Calculations on ordered In₀.₆Ga₀.₄P (C2, No. 5) with r2SCAN yield a V/N of 23.4 Å³ per atom.